Computed values

1. graphite (C) in P6_3/mmc, neutral vacancy (VC) (site 2 of 2), under +3% of biaxial strain in the (0001) plane, 48-atom cell, from the pure elements: SevenNet-l3i5 (machine-learned potential) (remark: doubtful: it includes the strain energy of another functional's geometry) defect formation energy 6.8 eV
2. ZrHfO4 in Pmmn: CHGNet 0.3.0 (machine-learned potential) volume 12 Å³/atom